amorphous multicomponent oxide with In, Ga and Zn cations in a mole ratio of 3:1:1, O atom (bonded to 2 In and 2 Zn; 2.98 Å from the defect) at interstitial H (charge -1; as H on metal; nearest metals Zn at 1.6 Å, In at 2.3 Å, In at 2.6 Å, Zn at 3.7 Å and Ga at 3.7 Å) / DFT-r2SCAN (remark: such values missed their lab check; a learned potential made the glass; usually not the lowest form at this charge; includes a lasting rearrangement of the glass) / ¹⁷O quadrupole coupling constant (C_Q): 2.65 MHz / electric-field-gradient (EFG) asymmetry η: 0.84
TaBr* → Ta* + Br* bond scission on Si-terminated TaSi$_2$ (10$\bar{1}$2) pre-covered with 15.7 Si nm⁻², 1.53 nm² cell / rev-vdW-DF2 (remark: this method puts whole depositions too far uphill; the surface itself rearranges; the layer rearranges into a lower form than its reference; an adsorbed state may be short-lived; the layer has a lower arrangement that the search missed; the layer is metastable) / reaction energy with each species adsorbed separately: 0.86 eV
clean adatom-covered Ge(111)-(2×2) surface, reaction GeH3C4H9(g) → GeH2C4H9* + H* (dissociative adsorption; GeH2C4H9 goes to the Ge adatom and H to the Ge rest atom) at an adatom and the nearest rest atom (bare Ge and bare Ge), 1.66 nm² cell / rev-vdW-DF2//r2SCAN+rVV10 (remark: r2SCAN+rVV10 missed its lab check on barriers) / activation barrier relative to the adsorbed state: 0.96 eV / apparent barrier referenced to separated reactants: 0.50 eV / reverse barrier: 1.44 eV / energetic span of the reaction path (largest rise from any state to a later one): 0.96 eV
O vacancy near the amorphous ZrO$_2$/amorphous SiO$_2$ interface, 4.7 Å into the amorphous ZrO2 from interface 2, at a site bonded to 2 Zr / DFT-HSE06 (remark: one site in one model; this method missed its lab check) / isotropic Zr-91 hyperfine coupling constant of the atom with the largest spin density, charge state +1: -280.7 MHz
amorphous multicomponent oxide with In, Ga and Zn cations in a mole ratio of 2:1:3, Zn atom (neighbours O at 1.88, 1.93 and 2.03 Å; H at 1.66 Å; nearest metal Zn at 2.66 Å; 1.66 Å from the defect) at interstitial H (charge -1; as H on metal; nearest metals Zn at 1.7 Å, Zn at 1.8 Å, Zn at 1.9 Å, Ga at 3.5 Å and In at 3.5 Å) / r2SCAN ΔSCF (remark: not checked against measurements; a learned potential made the glass; usually not the lowest form at this charge; includes a lasting rearrangement of the glass; without the cell's charged background, about 0.2 eV higher per unit of positive charge) / E$_B$(Zn 2p) − ⟨E$_B$(Zn 2p, defect-free film)⟩: -0.32 eV
adsorbate-free In$_2$O$_3$(111) in the bixbyite structure, Ta atom (in Cl4Ta; bonded to 4 Cl, and to 2 O of the surface) of reacted TaCl5 (split into Cl4Ta (on In and O) and Cl (on In)), coverage 0.56 per nm² / r2SCAN ΔSCF on r2SCAN+rVV10 geometries (remark: not checked against measurements; other products may be lower; less sure for a transition metal in a compound) / tantalum 4f7/2 core-electron binding energy shift (ΔCEBE) from Ta bonded to 5 Cl in gaseous TaCl$_5$: -2.38 eV / Ta 4f7/2 CLS in the initial-state approximation, relative to Ta bonded to 5 Cl in an isolated TaCl$_5$ molecule: -1.36 eV / core-hole screening part of the Ta 4f7/2 CLS relative to Ta coordinated to 5 Cl in an isolated TaCl$_5$ molecule: -1.02 eV
ordered In$_{0.25}$Al$_{0.75}$As (P$\bar{4}$3m), Ru$_{\mathrm{Al}}$, an ordered alloy / DFT-HSE06 (remark: a charge may not be stable) / lowest stable charge state: -2 e
(101) boundary between β-Sn grains tilted symmetrically about [010] / DFT-PBEsol (remark: the same calculation in r2SCAN missed its lab check; may depend on the cell's size; sensitive to the k-points) / E$_{GB}$: 0.089 J/m^2
HBr(ads) → Br(ads) + H(ads) on Mo(321) with 7.2 Br atoms per nm² preadsorbed, 1.11 nm² cell / optB88-vdW//rev-vdW-DF2 (remark: not checked against measurements) / reaction energy with each species adsorbed separately: -2.07 eV
gaseous Hf(OMe)3(OSiMe3)⁺, doublet, cation of: trimethoxo(trimethylsiloxo)hafnium / ωB97X-D3(BJ) / zero-point energy correction: 6.498 eV
O vacancy near the amorphous ZrO$_2$/amorphous Al$_2$O$_3$ interface, 0.0 Å into the amorphous Al2O3 from interface 1, at a site bonded to 2 Al + 1 Zr / DFT-HSE06 (remark: one site in one model) / total spin moment in charge state +1: 1 μ_B / R$_{min}$(Al-Al) across the vacancy (charge +1): 3.44 angstrom / highest Hirshfeld atomic spin density, on Zr, q = +1: 0.38 μ_B
SiH$_3$CH$_3$ adsorbate on tetragonal MoSi$_2$(112) (Si termination) precovered with (CH$_3$)$_3$CN at 2.4 nm⁻², 1.65 nm² cell / rev-vdW-DF2 / net charge of the adsorbed species by Bader analysis: 0.00 e / ΔΦ (after minus before adsorption): -0.03 eV / top harmonic vibrational frequency of the adsorbed species: 3032 cm⁻¹
wurtzite AlN (P63mc), Mg on Al's site next to S on N's site, charge 0 / DFT-r2SCAN / Bader partial charge q on one aluminum atom lying 4.3 Å from the defect center: 2.40 e
osmium (P6$_3$/mmc), vacancy-assisted Sb migration, on Os's site, paired with a vacancy of Os / PBEsol on r2SCAN geometries (remark: the same calculation in r2SCAN missed its lab check on differences between solutes) / Q with thermal equilibrium vacancies: 6.01 eV / E$_a$ for diffusion at constant c$_v$: 2.53 eV
amorphous multicomponent oxide with In, Ga and Zn cations in a mole ratio of 1:4:1, O atom (bonded to 1 In and 2 Ga at 1.84 to 2.13 Å), defect-free, quenched sample 6 / DFT-r2SCAN (remark: such values missed their lab check; a learned potential made the glass) / ¹⁷O quadrupole coupling constant (C_Q): 5.63 MHz / electric-field-gradient (EFG) asymmetry η: 0.49
reaction Co(iPr-dad)2* → Co(CH3CH(CH3)NCHCNCH(CH3)CH3)(iPr-dad)* + H* on Co/Si-terminated CoSi(100) precovered with 10.2 H per nm², 1.56 nm² cell, iPr-dad: 1,4-diisopropyl-1,4-diazabutadiene / harmonic transition-state theory on r2SCAN+rVV10//rev-vdW-DF2 (remark: the same calculation in rev-vdW-DF2 missed its lab check on clean surfaces' barriers; any barrier to entering the layer is left out; the slab's lower magnetic state isn't used; may be too fast, as any rise to the separated fragments isn't counted) / log10 of the unblocked reaction probability per gas-surface encounter at 300 °C (no blocking by the layer): -13.2
monoclinic HfO2 (P21/c), C on O's site next to Si on Hf's site, charge -1, spin 1/2, on the O site with 4 Hf at a mean 2.20 Å, about C1 symmetry, nucleus: Hf with 6 O at 2.02 to 2.31 Å and 1 C at 2.33 Å, 2.33 Å from the atom with the most spin / DFT-HSE06 (remark: this charge is never the stable one) / atomic spin population (Voronoi partitioning): 0.018 electrons / p-orbital spin population in the atom's PAW sphere: 0.001 electrons / atomic d spin population ρ$_d$ (PAW sphere): 0.008 electrons
4H-carborundum (P6$_3$mc), Si$_{\mathrm{C}}$–Mg$_{\mathrm{Si}}$ complex, 4H polytype, charge +3, Cs symmetry, local vibrational mode: the highest of 4, mainly a stretch of C-Si, in a phonon gap / PBEsol at r2SCAN's lattice (remark: its lab check passed, but had no case like this) / ν$_{harm}$: 688 cm⁻¹
bare Ir(111) surface, C atom (bonded to 2 H, N and C; C-N 1.47 Å, C-C 1.52 Å; one of 3 alike) of intact adsorbed Zr(NEtMe)4, coverage 0.63 per nm² / RPBE ΔSCF on r2SCAN+rVV10 geometries (remark: not checked against measurements) / core-level C 1s binding-energy shift (relative to C bonded to 2 H, N and C in gaseous Zr(NEtMe)4, after adding the adsorbate-free surface's work function): -0.69 eV
wurtzite GaN (P63mc), Li on Ga's site next to O on N's site, net spin 1 μB at charge 0 and 0 μB at charge -1 / DFT-r2SCAN (remark: from an extrapolated curve; such values missed their lab check) / ΔE$_{rel}$ at q = 0, initial geometry q = -1: 0.31 eV / Huang–Rhys S of the final charge state 0 after a vertical transition at the geometry of charge state -1: 7.8
gaseous NbF4(OtBu), name: (tert-butoxo)tetrafluoroniobium / PBE0-D3(BJ)//ωB97X-D3(BJ) (remark: not checked against measurements) / vertical ionisation energy (VIE): 11.39 eV / adiabatic ionisation potential (AIP) for forming the cation as weakly bound fragments: 9.60 eV / vertical first electron affinity: 0.50 eV / AEA: 1.34 eV / anion vertical detachment energy: 2.10 eV
reaction Zr(N(CH3)2)2* + H* → Zr(N(CH3)2)* + HN(CH3)2* on Al-terminated D023-ZrAl3(110) / r2SCAN+rVV10//rev-vdW-DF2 (remark: the same calculation in rev-vdW-DF2 missed its lab check; the saddle is only one stage's, and another may be higher; DFT didn't follow the whole path) / activation barrier with respect to the separately adsorbed reactants: 1.49 eV
α-quartz SiO$_2$(0001), 9.7 geminal silanols/nm², after 9.7 OH/nm² were exchanged for Cl, 1.44 nm² cell / r2SCAN+rVV10 (remark: a rebuilt layer, which a real surface needn't reach) / initial-state mean Bader charge of the surface silicon atoms that go on to bond 1 added Cl: 3.35 e / mean net atomic charge (Bader) after modification, surface Si with 1 added Cl neighbours: 3.30 e / initial mean bond distance to back-bonded O neighbours, intact bonds, for surface Si that takes up 1 added Cl: 1.618 angstrom / mean interatomic distance along intact Si–O back bonds in the modified surface, for surface Si binding 1 added Cl: 1.613 angstrom
bare W(110) surface, O atom (bonded to O, and to W of the surface) of intact adsorbed O2, coverage 0.88 per nm² / RPBE ΔSCF on r2SCAN+rVV10 geometries (remark: its lab check passed, but had no case like this; at best metastable, as a reacted form is lower) / O 1s core-level binding energy (CLBE, Fermi-level reference, aligned to one measured peak): 532.55 eV